Computed values

1. splitting of surface-bound SiH3OC(CH3)(CHC(CH3)(O)) into acac* and SiH3* on the Ni/Si-terminated (111) facet of NiSi, acac: acetylacetonate: RPBE//rev-vdW-DF2 (remark: a lower, chelated state may have been missed) ETS − EIS, with the adsorbed reactant as initial state 0.44 eV
2. the reaction HCOOH* → COOH* + H* on Mo(111): optB88-vdW//rev-vdW-DF2 (remark: the same calculation in rev-vdW-DF2 missed its lab check) ETS − EIS, with the adsorbed reactant as initial state 0.45 eV, transition-state energy relative to the gas-phase reactant -1.32 eV
3. the reaction CH3Cl* → CH3* + Cl* on Ru(0001): rev-vdW-DF2 (remark: this method missed its lab check) ETS − EIS, with the adsorbed reactant as initial state 0.61 eV, transition-state energy relative to the gas-phase reactant -0.05 eV
4. dissociation of adsorbed Al(CH3)ClF into Al(CH3)Cl* and F* on Al-terminated Al3Ta(110): RPBE//rev-vdW-DF2 (remark: the top lies below the separated reactants or products) ETS − EIS, with the adsorbed reactant as initial state 0.59 eV, transition-state energy relative to the gas-phase reactant -0.70 eV
5. dissociation of adsorbed SiH2Cl into adsorbed SiH2 and Cl on Ni(111): RPBE//rev-vdW-DF2 ETS − EIS, with the adsorbed reactant as initial state 0.45 eV
6. dissociation of SiICH3* into SiCH3* and I* on Si-terminated hexagonal MoSi2(10-11): r2SCAN+rVV10//rev-vdW-DF2 (remark: the same calculation in rev-vdW-DF2 missed its lab check) ETS − EIS, with the adsorbed reactant as initial state 0.29 eV
7. dissociation of adsorbed SiH4 into adsorbed SiH3 and an adsorbed H atom on Ni-terminated δ-Ni2Si(100) (axes b < a < c): rev-vdW-DF2 (remark: this method missed its lab check) ETS − EIS, with the adsorbed reactant as initial state 0.10 eV, transition-state energy relative to the gas-phase reactant -1.60 eV
8. the reaction Ti(CH3C(CH2)CH3)(N(CH3)2)2Cl* → Ti(N(CH3)2)2Cl* + CH3C(CH2)CH3* on Al-terminated Al3Ti(110): RPBE//rev-vdW-DF2 ETS − EIS, with the adsorbed reactant as initial state 0.28 eV
9. reaction HiPr-amd* → iPr-amd* + H* on Si-terminated CoSi2(111), HiPr-amd: N,N'-diisopropylacetamidine, iPr-amd: N,N'-diisopropylacetamidinate: optB88-vdW//rev-vdW-DF2 (remark: the same calculation in rev-vdW-DF2 missed its lab check; the barrier may be too low, as DFT didn't follow the whole path) ETS − EIS, with the adsorbed reactant as initial state 0.90 eV, transition-state energy relative to the gas-phase reactant -0.77 eV
10. loss of one F atom from adsorbed Al(CH3)2ClF to the Al/Ir-terminated IrAl(110) surface, leaving Al(CH3)2Cl* and F*: rev-vdW-DF2 (remark: this method missed its lab check) ETS − EIS, with the adsorbed reactant as initial state 1.03 eV
11. the reaction CH2N* → HCN* + H* on Ru/Si-terminated CsCl-type RuSi(110): rev-vdW-DF2 (remark: this method missed its lab check) ETS − EIS, with the adsorbed reactant as initial state 1.48 eV
12. the reaction NH2* → NH* + H* on Rh(211): RPBE//rev-vdW-DF2 ETS − EIS, with the adsorbed reactant as initial state 1.44 eV
13. CHNH2_ad → CHNH_ad + H_ad on the (010) facet of ScSi terminated by both Sc and Si (axis lengths c < a < b): RPBE//rev-vdW-DF2 ETS − EIS, with the adsorbed reactant as initial state 0.84 eV
14. dissociation of adsorbed CH3CH2CH2CH3 into CH3CH2CH2CH2* and H* on Si-terminated NbSi2(10-12): RPBE//rev-vdW-DF2 (remark: the surface itself rearranges; the reactant is unbound in this method, so this means little) ETS − EIS, with the adsorbed reactant as initial state 1.44 eV
15. the reaction SiH* → H* + Si* on Ir(211): optB88-vdW//rev-vdW-DF2 (remark: the same calculation in rev-vdW-DF2 missed its lab check) ETS − EIS, with the adsorbed reactant as initial state 0.29 eV
16. surface reaction Al(Me-amd)I(ads) → AlI(ads) + Me-amd(ads) on NiAl(110) with mixed Al/Ni termination, Me-amd: N,N'-dimethylacetamidinate: rev-vdW-DF2 (remark: this method missed its lab check; only an estimate, as no saddle converged; the top lies below the separated reactants or products) ETS − EIS, with the adsorbed reactant as initial state 0.52 eV
17. loss of one H atom from adsorbed C2H5 to the Al/Sc-terminated Al3Sc(111) surface, leaving CH3CH* and H*: rev-vdW-DF2 (remark: this method missed its lab check) ETS − EIS, with the adsorbed reactant as initial state 0.89 eV
18. dissociation of adsorbed CH3CNCH3 into CH3NCCH2* and H* on Al-terminated RuAl(100): rev-vdW-DF2 (remark: this method missed its lab check) ETS − EIS, with the adsorbed reactant as initial state 1.38 eV
19. loss of one H atom from adsorbed CH2CHCH2 to the Al/Co-terminated CoAl(110) surface, leaving CH2CHCH* and H*: r2SCAN+rVV10//rev-vdW-DF2 (remark: the same calculation in rev-vdW-DF2 missed its lab check; the slab's lower magnetic state isn't used) ETS − EIS, with the adsorbed reactant as initial state 0.48 eV
20. loss of one H atom from adsorbed CH3CH2CH2 to the Co/Si-terminated CoSi(100) surface, leaving CH3CHCH2* and H*: RPBE//rev-vdW-DF2 ETS − EIS, with the adsorbed reactant as initial state 0.75 eV
21. surface reaction CuH(ads) → Cu(ads) + H(ads) on Cu(111): RPBE//rev-vdW-DF2 ETS − EIS, with the adsorbed reactant as initial state 0.01 eV
22. reaction HCl* → Cl* + H* on Si-terminated C54-TiSi2(111) precovered with 7.3 Cl per nm², slab cell with a surface area of 1.36 nm²: r2SCAN+rVV10//rev-vdW-DF2 (remark: the same calculation in rev-vdW-DF2 missed its lab check on clean surfaces' barriers; the surface itself rearranges; the layer rearranges into a lower form than its reference; the layer has a lower arrangement that the search missed; counts from the reactant's rearranged layer; the top may be too high, as its layer is in a higher form than the reactant's; may include a further rebuilding of the surface) ETS − EIS, with the adsorbed reactant as initial state 0.18 eV
23. the reaction CH3Cl* → CH3* + Cl* on N-terminated ε-TaN(10-11): r2SCAN+rVV10//rev-vdW-DF2 (remark: the same calculation in rev-vdW-DF2 missed its lab check) ETS − EIS, with the adsorbed reactant as initial state 0.10 eV, transition-state energy relative to the gas-phase reactant -1.17 eV
24. reaction AlH3(N(CH3)3)* → AlH3* + N(CH3)3* on Al-terminated θ-CuAl2(001) precovered with 1.1 acac per nm², 1.83 nm² cell, acac: acetylacetonate: RPBE//rev-vdW-DF2 (remark: only an estimate, as no saddle converged) ETS − EIS, with the adsorbed reactant as initial state 0.68 eV, transition-state energy relative to the gas-phase reactant -0.10 eV
25. loss of one H atom from adsorbed CHOH to the N/Ti-terminated TiN(100) surface, leaving HCO* and H*: r2SCAN+rVV10//rev-vdW-DF2 (remark: the same calculation in rev-vdW-DF2 missed its lab check) ETS − EIS, with the adsorbed reactant as initial state 0.51 eV
26. reaction CO* → C* + O* on Mo/N-terminated β-Mo2N(001): RPBE//rev-vdW-DF2 ETS − EIS, with the adsorbed reactant as initial state 1.08 eV, transition-state energy relative to the gas-phase reactant -0.30 eV
27. dissociation of adsorbed SiBrCH3 into SiCH3* and Br* on Si-terminated Mo3Si(110): optB88-vdW//rev-vdW-DF2 (remark: the same calculation in rev-vdW-DF2 missed its lab check) ETS − EIS, with the adsorbed reactant as initial state 0.19 eV